First-principles data

According to DFT-PBE, orthorhombic MoBr3 (space group Pmmn) has a spin moment of Mo of 1.60 μB.